First-principles data

DFT-r2SCAN predicts that Ag2HgGeS4 in I-42m has a mean on-site interatomic force constant (IFC) for Ag of 46 N/m, a mean on-site interatomic force constant (IFC) for Hg of 59 N/m, a mean on-site interatomic force constant (IFC) for Ge of 231 N/m and a mean on-site interatomic force constant (IFC) for S of 130 N/m.
DFT-r2SCAN predicts that MoRu3 in P-6m2 has a mean on-site interatomic force constant (IFC) for Mo of 178 N/m and a mean on-site interatomic force constant (IFC) for Ru of 200 N/m.
DFT-r2SCAN gives BeGeN2 in Pna2_1 a mean on-site interatomic force constant (IFC) for Be of 212 N/m, a mean on-site interatomic force constant (IFC) for Ge of 484 N/m and a mean on-site interatomic force constant (IFC) for N of 356 N/m.
DFT-r2SCAN gives Ti4N3 in Cmmm a mean on-site interatomic force constant (IFC) for Ti of 235 N/m and a mean on-site interatomic force constant (IFC) for N of 251 N/m.
DFT-r2SCAN predicts that Ta2C in Pnma has a mean on-site interatomic force constant (IFC) for Ta of 312 N/m and a mean on-site interatomic force constant (IFC) for C of 301 N/m.
r2SCAN+rVV10 gives spinel Y2CdSe4 a mean on-site interatomic force constant (IFC) for Y of 125 N/m, a mean on-site interatomic force constant (IFC) for Cd of 77 N/m and a mean on-site interatomic force constant (IFC) for Se of 101 N/m.
DFT-r2SCAN gives half-Heusler YNiSb a mean on-site interatomic force constant (IFC) for Y of 148 N/m, a mean on-site interatomic force constant (IFC) for Ni of 87 N/m and a mean on-site interatomic force constant (IFC) for Sb of 142 N/m.
DFT-r2SCAN gives ordered AgTe0.5S1.5 in Cc a mean on-site interatomic force constant (IFC) for Ag of 38 N/m, a mean on-site interatomic force constant (IFC) for Te of 189 N/m and a mean on-site interatomic force constant (IFC) for S of 104 N/m.
r2SCAN+U gives CoAlO3 in R-3 a mean on-site interatomic force constant (IFC) for Co of 520 N/m, a mean on-site interatomic force constant (IFC) for Al of 318 N/m and a mean on-site interatomic force constant (IFC) for O of 309 N/m.
DFT-r2SCAN gives rhombohedral tricalcium silicate a mean on-site interatomic force constant (IFC) for Ca of 140 N/m, a mean on-site interatomic force constant (IFC) for Si of 735 N/m and a mean on-site interatomic force constant (IFC) for O of 238 N/m.
r2SCAN+rVV10 predicts that Ba2AuP in Fm-3m has a mean on-site interatomic force constant (IFC) for Ba of 53 N/m, a mean on-site interatomic force constant (IFC) for Au of 32 N/m and a mean on-site interatomic force constant (IFC) for P of 51 N/m.
r2SCAN+U predicts that CoInF6 in P-1 has a mean on-site interatomic force constant (IFC) for Co of 356 N/m, a mean on-site interatomic force constant (IFC) for In of 319 N/m and a mean on-site interatomic force constant (IFC) for F of 123 N/m.
DFT-r2SCAN predicts that Na3Ca3InP4 in P63mc has a mean on-site interatomic force constant (IFC) for Na of 38 N/m, a mean on-site interatomic force constant (IFC) for Ca of 66 N/m, a mean on-site interatomic force constant (IFC) for In of 163 N/m and a mean on-site interatomic force constant (IFC) for P of 97 N/m.
DFT-r2SCAN predicts that YMgAl in P-62m has a mean on-site interatomic force constant (IFC) for Y of 84 N/m, a mean on-site interatomic force constant (IFC) for Mg of 74 N/m and a mean on-site interatomic force constant (IFC) for Al of 89 N/m.
DFT-r2SCAN predicts that monoclinic hafnium(IV) fluoride has a mean on-site interatomic force constant (IFC) for Hf of 434 N/m and a mean on-site interatomic force constant (IFC) for F of 144 N/m.
DFT-r2SCAN predicts that Tl3AsO4 in P63 has a mean on-site interatomic force constant (IFC) for Tl of 52 N/m, a mean on-site interatomic force constant (IFC) for As of 740 N/m and a mean on-site interatomic force constant (IFC) for O of 214 N/m.
DFT-r2SCAN gives Cu2HgGeTe2S2 in Fmm2 a mean on-site interatomic force constant (IFC) for Cu of 57 N/m, a mean on-site interatomic force constant (IFC) for Hg of 60 N/m, a mean on-site interatomic force constant (IFC) for Ge of 179 N/m, a mean on-site interatomic force constant (IFC) for Te of 133 N/m and a mean on-site interatomic force constant (IFC) for S of 112 N/m.
DFT-r2SCAN gives lithium aluminum nitride in Ia-3 a mean on-site interatomic force constant (IFC) for Li of 98 N/m, a mean on-site interatomic force constant (IFC) for Al of 344 N/m and a mean on-site interatomic force constant (IFC) for N of 240 N/m.
r2SCAN+rVV10 gives La3YS6 in R-3 a mean on-site interatomic force constant (IFC) for La of 127 N/m, a mean on-site interatomic force constant (IFC) for Y of 142 N/m and a mean on-site interatomic force constant (IFC) for S of 96 N/m.
DFT-r2SCAN predicts that (H3O)2KAlF6 in Pa-3 has a mean on-site interatomic force constant (IFC) for K of 45 N/m, a mean on-site interatomic force constant (IFC) for Al of 397 N/m, a mean on-site interatomic force constant (IFC) for O of 649 N/m, a mean on-site interatomic force constant (IFC) for H of 194 N/m and a mean on-site interatomic force constant (IFC) for F of 134 N/m.
DFT-r2SCAN gives Sr3La4O9 in R3 a mean on-site interatomic force constant (IFC) for Sr of 106 N/m, a mean on-site interatomic force constant (IFC) for La of 204 N/m and a mean on-site interatomic force constant (IFC) for O of 104 N/m.
DFT-r2SCAN gives Lu4Zr3O12 in P-1 a mean on-site interatomic force constant (IFC) for Lu of 246 N/m, a mean on-site interatomic force constant (IFC) for Zr of 349 N/m and a mean on-site interatomic force constant (IFC) for O of 197 N/m.
r2SCAN+rVV10 gives CsLi2Cl3 in Pbcn a mean on-site interatomic force constant (IFC) for Cs of 23 N/m, a mean on-site interatomic force constant (IFC) for Li of 53 N/m and a mean on-site interatomic force constant (IFC) for Cl of 51 N/m.
DFT-r2SCAN predicts that mercury(II) molybdate in C2/c has a mean on-site interatomic force constant (IFC) for Hg of 200 N/m, a mean on-site interatomic force constant (IFC) for Mo of 749 N/m and a mean on-site interatomic force constant (IFC) for O of 247 N/m.